Calculated properties

We ran r²SCAN+rVV10 on copper cluster (n = 5) on a bare InP(110) substrate (lowest form found, unreacted with the surface) (remark: this method missed its lab check; may include a change of the surface itself; an atom lies within the surface; rests on an intact structure that is metastable against reacting with the surface) and found that its formation energy per metal atom (reference: bulk metal) is 0.88 eV, its per-atom atomisation energy of the adsorbed cluster into gas-phase atoms, leaving the clean slab is 3.25 eV and its E_3 + E_2 − EN (adsorbed clusters, N the total number of atoms) is 0.37 eV.

We ran ωB97M-V/SMD//B3LYP-D4 on the aqueous cleavage of the Ga-As bond of GaCl2(H2O)-AsH2 (a cluster model of GaAs) by H3PO4 (3 further explicit waters, etchant at 1 mol/L, a path on which the metal first binds the new group) (remark: this method missed its lab check; the metal has fewer neighbors than in many solids, so may react far more easily than its film; the metal may hold too few waters; ωB97M-V's barriers on metals are below measured ones) and found that its ΔG‡(25 °C, largest rise from reactants or any earlier minimum) is 58.3 kJ mol⁻¹ and its log₁₀(k_TST/s⁻¹) per bond (25 °C, [etchant] = 1 M) is 2.6.